DFT results

Calculations on an In atom (with a share of the trapped electrons; neighbours O at 2.16, 2.18, 2.30 and 2.50 Å; nearest metal Ga at 2.78 Å; 3.07 Å from the defect) at an O vacancy holding one H (charge -1; as H on metal; the missing O was bonded to 3 In; nearest metals In at 2.0 Å, In at 2.1 Å, In at 2.3 Å, In at 3.1 Å and In at 3.3 Å) in amorphous In-Ga-Zn oxide (In:Ga:Zn = 4:1:1) with HSE06 ΔSCF on r2SCAN geometries (remark: not checked against measurements; a learned potential made the glass; metals trap two of the electrons, and in HSE06 such forms are almost never as stable as charge +1; includes a lasting rearrangement of the glass; without the cell's charged background, about 0.2 eV higher per unit of positive charge) yield an In 3d core-level binding energy shift relative to the In average in the defect-free film of -0.05 eV.
Calculations on an In atom (bonded to 5 O at 2.01 to 2.15 Å; 3.8 Å from the defect's centre; 4.8 Å into the amorphous InGaZnO4 from the interface) at interstitial O (charge 0; 3.2 Å into the amorphous InGaZnO4 from the interface) in a stack of amorphous SiO2 on amorphous InGaZnO4 with HSE06 ΔSCF (remark: atoms' shifts narrowly missed their lab check; one small model of the interface; includes a wider rearrangement of the stack) yield an In 3d CLS vs. the same atom with the defect absent of -0.02 eV.
Calculations on an In atom (neighbours O at 2.03, 2.14, 2.16, 2.23 and 2.24 Å; nearest metal Ga at 2.95 Å; 2.18 Å from the defect) at an O vacancy (charge +2; the missing O was bonded to 2 In and 1 Ga; nearest metals In at 2.2 Å, Ga at 2.8 Å, In at 3.0 Å, Zn at 3.2 Å and Ga at 3.3 Å) in a-InGaZnO (In:Ga:Zn = 1:3:2) with HSE06 ΔSCF on r2SCAN geometries (remark: not checked against measurements; a learned potential made the glass; without the cell's charged background, about 0.2 eV higher per unit of positive charge) yield an In 3d core-level binding energy shift relative to the In average in the defect-free film of 0.71 eV.
Calculations on an In atom (with a share of the trapped electrons; neighbours O at 2.21, 2.24, 2.31 and 2.33 Å; nearest metal In at 3.16 Å; 3.2 Å from the defect) at interstitial H (charge -1; as a hydroxyl; nearest metals Zn at 2.2 Å, Zn at 2.4 Å, Zn at 2.5 Å, Zn at 2.5 Å and Zn at 2.6 Å) in a-In-Zn-O (cation ratio In:Zn = 1:2) with r2SCAN ΔSCF (remark: not checked against measurements; a learned potential made the glass; it may ionize in a larger cell; metals trap two of the electrons, and in HSE06 such forms are almost never as stable as charge +1; includes a lasting rearrangement of the glass; without the cell's charged background, about 0.2 eV higher per unit of positive charge) yield an In 3d core-level binding energy shift relative to the In average in the defect-free film of -0.58 eV.
Calculations on an In atom (bonded to 6 O at 2.12 to 2.23 Å; 3.8 Å from the defect's centre; 2.1 Å into the amorphous In2O3 from the interface) at an In vacancy with added 3 H (charge 0; 3.4 Å into the amorphous In2O3 from the interface) in a stack of amorphous HfO₂/amorphous In₂O₃ heterostructure with HSE06 ΔSCF (remark: atoms' shifts narrowly missed their lab check; one small model of the interface; includes a wider rearrangement of the stack) yield an In 3d CLS vs. the same atom with the defect absent of 0.27 eV.
With LAK ΔSCF on r2SCAN geometries, we obtain for an In atom (neighbours O at 2.10, 2.13, 2.21, 2.24, 2.26 and 2.28 Å; nearest metal In at 3.12 Å) in a-In-Ga-O (cation ratio In:Ga = 3:1) (defect-free, quenched sample 5) (remark: not checked against measurements; a learned potential made the glass) an In 3d core-level binding energy shift relative to the In average in the defect-free film of 0.07 eV.
Calculations on an In atom (with a share of the trapped electrons; neighbours O at 2.18, 2.23, 2.25 and 2.60 Å; nearest metal In at 3.07 Å; 1.58 Å from the defect) at an O vacancy with one H 2.2 Å away (charge -1; as H on metal; the missing O was bonded to 2 In and 1 Zn; the metals nearest to the vacant site are In at 1.6 Å, In at 1.8 Å, Zn at 2.3 Å, In at 3.2 Å and In at 3.3 Å) in a-In-Zn-O (cation ratio In:Zn = 1:1) with HSE06 ΔSCF on r2SCAN geometries (remark: not checked against measurements; a learned potential made the glass; the structure isn't a minimum in HSE06; it may ionize in a larger cell; metals trap two of the electrons, and in HSE06 such forms are almost never as stable as charge +1; without the cell's charged background, about 0.2 eV higher per unit of positive charge) yield an In 3d core-level binding energy shift relative to the In average in the defect-free film of -0.29 eV.
With LAK ΔSCF on r2SCAN geometries, we obtain for an In atom (with a share of the trapped electrons; neighbours O at 2.15, 2.23, 2.23 and 2.38 Å; nearest metal Ga at 2.70 Å; 1.59 Å from the defect) at an O vacancy with one H 2.5 Å away (charge -1; as H on metal; the missing O was bonded to 2 In, 1 Ga and 1 Zn; the metals nearest to the vacant site are In at 1.6 Å, Ga at 1.7 Å, Zn at 2.3 Å, In at 2.6 Å and In at 3.5 Å) in a-InGaZnO (In:Ga:Zn = 2:3:1) (remark: not checked against measurements; a learned potential made the glass; metals trap two of the electrons, and in HSE06 such forms are almost never as stable as charge +1; without the cell's charged background, about 0.2 eV higher per unit of positive charge) an In 3d core-level binding energy shift relative to the In average in the defect-free film of -0.07 eV.
Calculations on an In atom (with a share of the trapped electrons; neighbours O at 2.17, 2.29, 2.31 and 2.34 Å; nearest metal Ga at 2.60 Å; 3.25 Å from the defect) at interstitial H (charge -1; as a hydroxyl; nearest metals Ga at 2.4 Å, Ga at 2.5 Å, Ga at 2.6 Å, Ga at 2.6 Å and In at 2.8 Å) in a-In-Ga-O (cation ratio In:Ga = 1:2) with r2SCAN ΔSCF (remark: not checked against measurements; a learned potential made the glass; metals trap two of the electrons, and in HSE06 such forms are almost never as stable as charge +1; includes a lasting rearrangement of the glass; without the cell's charged background, about 0.2 eV higher per unit of positive charge) yield an In 3d core-level binding energy shift relative to the In average in the defect-free film of -0.25 eV.
Calculations on the Al_{Zn}–In_{Zn} complex in sphalerite zinc selenide (charge 0, atom: In with 4 Se at 2.67 to 3.35 Å, 1 Al at 2.76 Å and 2 Zn at 3.23 Å, part of the defect) with HSE06 ΔSCF on r2SCAN geometries (remark: such values missed their lab check, which had only other elements) yield an In 3d core-level binding energy shift relative to substitutional In on the Zn site in charge state +1 of -1.57 eV.
Calculations on an In atom (neighbours O at 2.06, 2.10, 2.11, 2.15 and 2.22 Å; nearest metal In at 3.14 Å; 2.58 Å from the defect) at interstitial H (charge +1; as a hydroxyl; nearest metals In at 2.6 Å, In at 2.6 Å, In at 2.6 Å, In at 2.8 Å and In at 3.4 Å) in a-In-Zn-O (cation ratio In:Zn = 5:1) with HSE06 ΔSCF on r2SCAN geometries (remark: not checked against measurements; a learned potential made the glass; without the cell's charged background, about 0.2 eV higher per unit of positive charge) yield an In 3d core-level binding energy shift relative to the In average in the defect-free film of -0.08 eV.
With PBEsol ΔSCF on r2SCAN geometries, we obtain for Au on In's site in zinc-blende InP (F-43m) (charge -2, atom: In with 4 P at 2.52 to 2.58 Å, 4.1 Å from the defect) (remark: such values missed their lab check, which had only other elements; one k-point can split like atoms by about 0.3 eV) a ΔE_B(In 3d) relative to the perfect crystal of -0.57 eV.
Calculations on an In atom (neighbours O at 2.15, 2.15, 2.16, 2.26, 2.30 and 2.37 Å; nearest metal Ga at 3.04 Å; 3.56 Å from the defect) at interstitial H (charge +1; as a hydroxyl; nearest metals Ga at 2.4 Å, Ga at 2.4 Å, In at 2.8 Å, In at 2.9 Å and Ga at 3.0 Å) in a-In-Ga-O (cation ratio In:Ga = 1:1) with HSE06 ΔSCF on r2SCAN geometries (remark: not checked against measurements; a learned potential made the glass; includes a lasting rearrangement of the glass; without the cell's charged background, about 0.2 eV higher per unit of positive charge) yield an In 3d core-level binding energy shift relative to the In average in the defect-free film of 0.47 eV.
Calculations on an In atom (neighbours O at 2.10, 2.14, 2.17, 2.25 and 2.33 Å; H at 1.90 Å; nearest metal In at 3.05 Å; 1.9 Å from the defect) at interstitial H (charge -1; as H on metal; nearest metals In at 1.9 Å, In at 2.0 Å, Zn at 2.3 Å, Zn at 2.8 Å and In at 3.2 Å) in amorphous In-Ga-Zn oxide (In:Ga:Zn = 3:1:2) with HSE06 ΔSCF on r2SCAN geometries (remark: not checked against measurements; a learned potential made the glass; usually not the lowest form at this charge; without the cell's charged background, about 0.2 eV higher per unit of positive charge) yield an In 3d core-level binding energy shift relative to the In average in the defect-free film of -0.04 eV.
With r2SCAN ΔSCF, we obtain for an In atom (with a share of the trapped electrons; neighbours O at 2.13, 2.18, 2.20 and 2.23 Å; nearest metal In at 2.85 Å; 1.86 Å from the defect) at an O vacancy holding one H (charge -1; as H on metal; the missing O was bonded to 3 In; nearest metals In at 1.9 Å, In at 2.0 Å, In at 2.7 Å, Zn at 3.0 Å and Zn at 3.1 Å) in a-In-Zn-O (cation ratio In:Zn = 2:1) (remark: not checked against measurements; a learned potential made the glass; it may ionize in a larger cell; metals trap two of the electrons, and in HSE06 such forms are almost never as stable as charge +1; without the cell's charged background, about 0.2 eV higher per unit of positive charge) an In 3d core-level binding energy shift relative to the In average in the defect-free film of -0.43 eV.
Calculations on an In atom (with a share of the trapped electrons; neighbours O at 2.09, 2.14, 2.15 and 2.23 Å; nearest metal Zn at 2.81 Å; 1.99 Å from the defect) at an O vacancy with one H 2.1 Å away (charge -1; as H on metal; the missing O was bonded to 2 In and 2 Zn; the metals nearest to the vacant site are Zn at 1.7 Å, In at 2.0 Å, Zn at 2.3 Å, In at 2.6 Å and Zn at 2.6 Å) in a-In-Zn-O (cation ratio In:Zn = 1:3) with r2SCAN ΔSCF (remark: not checked against measurements; a learned potential made the glass; it may ionize in a larger cell; metals trap two of the electrons, and in HSE06 such forms are almost never as stable as charge +1; without the cell's charged background, about 0.2 eV higher per unit of positive charge) yield an In 3d core-level binding energy shift relative to the In average in the defect-free film of -0.45 eV.